As1 Pt3 Y1 (space group I4mm, tetragonal), (1 0 0) surface, 10.0 Å thick layer by DFT-LDA (remark: doubtful: it includes the strain energy of another functional's geometry) -> surface formation energy 1.68 J/m^2
GaNbO4 (space group I41md), (110) surface, 4.6 Å film by vdW-DF3-opt2 (remark: doubtful: it includes the strain energy of another functional's geometry) -> surface formation energy 0.97 J/m^2
La3Cu2 (space group I4/mmm), (101) surface, 7.1 Å film by r2SCAN meta-GGA -> surface formation energy 1.04 J/m^2
LaSc2Al2 (space group P4/mbm), (100) surface, 12.8 Å film by HSE06 hybrid DFT (remark: doubtful: it includes the strain energy of another functional's geometry) -> surface formation energy 1.41 J/m^2
Be1 Ge1 Sb2 (space group I-42d, tetragonal), (1 1 0) surface, 6.2 Å thick layer by r²SCAN+D3(BJ) -> surface formation energy 0.95 J/m^2
Al1 Y2 (space group Pnma, orthorhombic), (0 0 1) surface, 18.7 Å thick layer by WC (remark: doubtful: it includes the strain energy of another functional's geometry) -> surface formation energy 1.35 J/m^2
Mn1 Sb1 Ti1 (space group Pnma, orthorhombic), (0 1 0) surface, 7.6 Å thick layer by DFT (PBEsol) (remark: doubtful) -> surface formation energy 1.61 J/m^2
Fe1 Si2 Zr2 (space group C2/m, monoclinic), (0 1 0) surface, 5.8 Å thick layer by SevenNet-0 (machine-learned potential) -> surface formation energy 2.20 J/m^2
Al1 Ca2 Zn3 (space group Cm, monoclinic), (0 1 0) surface, 8.9 Å thick layer by SOGGA (remark: doubtful: it includes the strain energy of another functional's geometry) -> surface formation energy 1.10 J/m^2
Cu1 In6 Sb2 (space group P-62m, hexagonal), (10-10) surface, 13.6 Å thick layer by DFT (PBEsol) -> surface formation energy 0.39 J/m^2
Cr1 La1 S3 (space group Pnma, orthorhombic), (0 0 1) surface, 19.4 Å thick layer by DFT (PBEsol) -> surface formation energy 0.87 J/m^2
Cu3 In1 (space group I4/mmm, tetragonal), (1 0 0) surface, 5.7 Å thick layer by PET-OMat-S (machine-learned potential) -> surface formation energy 1.15 J/m^2
Al1 Cu2 Pt1 (space group F-43m, cubic), (1 1 0) surface, 4.2 Å thick layer by MACE-MPA-0 (machine-learned potential) -> surface formation energy 1.24 J/m^2
Mn1 O4 Ti1 (space group P2/c, monoclinic), (0 0 1) surface, 7.3 Å thick layer by DFT (PBEsol) (remark: not the ground state) -> surface formation energy 1.43 J/m^2
SrPtAs (space group I41md), (100) surface, 12.8 Å film by TM (remark: doubtful: it includes the strain energy of another functional's geometry) -> surface formation energy 1.10 J/m^2
Ni1 Ta8 (space group I4/mmm, tetragonal), (1 1 0) surface, 13.5 Å thick layer by WC (remark: doubtful: it includes the strain energy of another functional's geometry) -> surface formation energy 2.97 J/m^2